Calculated properties

compound, method, remark, dissociation energy D_0 [eV]
dissociation of gas-phase InCl₂I⁺ into InCl₂⁺ and I, ωB97M-V//ωB97X-D3(BJ), not checked against measurements, 1.00
gas-phase dissociation GeH3(SMe)⁺ → GeH3⁺ + SMe, ωB97M-V//ωB97X-D3(BJ), not checked against measurements, 2.31